Y4Pt3Zn (space group Pmm2) was studied in r²SCAN, where its ε′(633 nm) equals -4.4 and its imaginary part of the dielectric function at 633 nm equals 9.3. BaIr2Zn (space group R-3m) was studied in r²SCAN, where its ΔH_f equals -0.3 eV atom⁻¹.